Formula	Space group	Method	Result
Sr2PtAl	R3m	DFT-PBEsol	C13 13.79 GPa; C33 26.91 GPa; C44 5.00 GPa; Poisson's ratio (Hill) 0.383; longitudinal wave velocity of the polycrystalline aggregate 2.633 km s⁻¹; aggregate shear-wave velocity VS 1.148 km s⁻¹
tetragonal potassium thallium bromide KTlBr2	P4/mmm, No. 123	DFT (r2SCAN)	aggregate shear-wave velocity VS 1.285 km s⁻¹; elastic Debye temperature θD 128.8 K
wurtzite indium monobismuthide	-	HSE12s	D(E) averaged from about 0.2 eV below to about 0.2 eV above EF 0.031 states/eV per atom
cubic potassium titanium ruthenium oxide K2TiRuO6	Fm-3m, No. 225	hybrid DFT (HSE06)	ΔHf -1.68 eV/atom